DFT results

With PBE+D3(BJ), we obtain for Si incorporated on the Al sublattice (site 2 of 2) in Ga6Al2TeSe7 [P3m1] (25% Si substitution) a cell length a of 3.821 Å, a c-axis lattice parameter of 31.91 Å, an average distance from the impurity site to the 4 nearest atoms of 2.412 Å and an atomic volume change ΔΩ/Ω_0 of -0.070 %.
In experiments on TiAl3 (I4/mmm), a = 3.848 Å (tetragonal). With r²SCAN, we obtain for D022 TiAl3 a cell length a of 3.823 Å and a c-axis lattice parameter of 8.553 Å.
Calculations on As substituting for Sn in Fe3Sn [Fm-3m] (1 in 8) with GGA-PBEsol yield a cell length a of 5.884 Å, an average distance from the impurity site to the 8 nearest atoms of 2.396 Å and an atomic volume change ΔΩ/Ω_0 of -1.561 %.
With r²SCAN, we obtain for Sc2In3Al2N7 [R3m] a cell length a of 3.155 Å and a c-axis lattice parameter of 53.98 Å.
Calculations on ordered Sn0.25Ge0.375Si0.375 [P3m1] with GGA-PBEsol yield a cell length a of 4.098 Å and a c-axis lattice parameter of 13.44 Å.
Calculations on P substituting for Si (site 6 of 7) in Sn2Ge3Si7 [P3m1] (4.76% P) with r²SCAN yield a cell length a of 4.010 Å, a c-axis lattice parameter of 19.68 Å, an average distance from the impurity site to the 4 nearest atoms of 2.472 Å and an atomic volume change ΔΩ/Ω_0 of -0.341 %.
With GGA-PBEsol, we obtain for Hg incorporated on the Cu sublattice in CuP2 [P21/c] (1 out of 8) a cell length a of 5.843 Å, a b of 4.834 Å, a c-axis lattice parameter of 7.454 Å, an average distance from the impurity site to the 5 nearest atoms of 2.587 Å and an atomic volume change ΔΩ/Ω_0 of 3.521 %.
With GGA-PBEsol, we obtain for Cu3In2AlO6 [P-3m1] a cell length a of 3.150 Å and a c-axis lattice parameter of 17.34 Å.
Calculations on O incorporated on the N sublattice (next to 4 In, 1 Sc and 1 Y) in YScInN3 [I4mm] (16.7% O substitution) with GGA-PBEsol yield a cell length a of 3.336 Å, a c-axis lattice parameter of 13.93 Å, an average distance from the impurity site to the 6 nearest atoms of 2.358 Å and an atomic volume change ΔΩ/Ω_0 of 1.073 %.
Calculations on Sb incorporated on the Ge sublattice (site 3 of 3) in ordered Ge0.375Si0.625 [R3m] (1 out of 12) with GGA-PBEsol yield a cell length a of 3.929 Å, a c-axis lattice parameter of 38.29 Å, an average distance from the impurity site to the 4 nearest atoms of 2.568 Å and an atomic volume change ΔΩ/Ω_0 of 1.073 %.
With GGA-PBEsol, we obtain for Sn incorporated on the Al sublattice in CuPt-ordered In0.5Al0.5P (14.3% Sn substitution) a cell length a of 4.047 Å, a c-axis lattice parameter of 19.60 Å, an average distance from the impurity site to the 4 nearest atoms of 2.618 Å and an atomic volume change ΔΩ/Ω_0 of 2.046 %.
With GGA-PBEsol, we obtain for RbSmTe2 [R-3m] a cell length a of 4.590 Å, a c-axis lattice parameter of 24.99 Å, a calculated density of 5.366 g/cm³, a mean NN distance of 3.262 Å and a minimum distance between any two atoms of 3.138 Å.